Calculated properties

At the MN15-L level, a Li substitutional on Ag (LiAg) (next to 2 Ag and 10 Pt) in Ag3Pt5 in Cmmm (16.7% Li) shows a density of states within about 0.4 eV of the Fermi level of 0.709 states/eV per atom. At the PBEsol level, a neutral Sb vacancy (next to 2 Al and 2 Ga) in Ga3AlSb4 in Amm2 (32-atom cell) shows a mean outward shift of the defect site's first shell of neighbours of -0.558 Å and a largest shift of a host atom of 0.731 Å. At the MS1 level, a neutral Y antisite on the In site (YIn) in InSc2Y3N6 in P4mm (48-atom cell, from the pure elements) (remark: doubtful: it includes the strain energy of another functional's geometry) shows a defect formation energy of -4.16 eV. According to r2SCAN+SOC, the (110) surface of AuSn5P4 in I4/mmm (11.1 Å film) has a density of states within about 0.2 eV of the Fermi level of 0.387 states/eV per atom. At the PBEsol+DMFT level, Heusler Co2MnGe shows a largest lasting moment of a d shell in the paramagnet of 3.368 μB and a largest instantaneous moment of a d shell of 3.553 μB. At the r2SCAN+rVV10 level, a neutral V interstitial in RbMnVBr6 in P312 (27-atom cell) shows a density of states within about 0.4 eV of the Fermi level of 0.405 states/eV per atom, a spin polarisation near the Fermi level of 100 %, a net spin moment of the cell of 26 μB and a largest spin moment on one atom of 4.582 μB. At the HSE06 level, the (101) face of Ag2BeI4 in I-42m (16.7 Å film) shows a surface energy of 0.07 J/m². According to PBEsol, Ni2Pt2Fe in R3m (remark: without LO-TO splitting) has a top optical phonon of 287 cm⁻¹. At the PET-MAD-S 1.6 (machine-learned potential) level, Zn2AgMg4Sr in R-3m shows a bulk modulus of 36 GPa. According to r2SCAN, Cu substituting for Fe in FeB4O7 in Cmcm (1 in 4) has a substitution energy of 0.77 eV. At the BEEF-vdW level, the (100) face of In2Ti in Cmmm (8.5 Å film) shows a work function of 4.41 eV. According to SOGGA, an Y substitutional on W (YW) in monoclinic nickel tungstate (1 in 4) (remark: not the ground state) has a net spin moment of the cell of 5 μB and a largest spin moment on one atom of 1.472 μB. According to PBEsol+DMFT, Ti2Co3Ir3 in R-3m has a calculated band gap of 0.00 eV. At the HSE06 level, a P substitutional on Te (PTe) in SnHgCu2Te4 in I-42m (1 in 16) shows a calculated widest gap near the Fermi level of 0.412 eV and a calculated gap between filled and empty levels of 0.000 eV. According to SG4, a Zr substitutional on Ca (ZrCa) in AlAu2Ca in R-3m (1 in 8) (remark: doubtful: it includes the strain energy of another functional's geometry) has a substitution energy of 0.77 eV. At the r2SCAN+SOC level, a neutral Hf vacancy in HfTiN in P3m1 (27-atom cell, from the pure elements) (remark: doubtful: it includes the strain energy of another functional's geometry) shows a defect formation energy of 3.68 eV.